ZrSSe [No. 12], uniaxial strain ∥ [010]: +1.5% | PBE+D3(BJ) | maximum first-shell Se–neighbour separation r_max: 2.707 Å | average transverse strain: -0.269 %